Calculated properties

At the rMGGAC level, PdAl2(110) surface (Fm-3m, cubic) (film thickness 14.6 Å) shows a D(E) averaged from about 0.2 eV below to about 0.2 eV above EF of 0.372 states/eV per atom.
According to r2SCAN meta-GGA, Y4ZrSi3 (P-31m, trigonal) has a D(E) averaged from about 0.4 eV below to about 0.4 eV above EF of 0.663 states/eV per atom.
At the DFT (PBEsol) level, Hf5ScRu4Ni2 (I4/mmm, tetragonal) shows an average volume per atom of 16.1 Å³ per atom.
According to HSE06 hybrid DFT, Ti2WAl(110) surface (P4/mmm, tetragonal) (film thickness 9.1 Å) has a work function φ of 4.72 eV.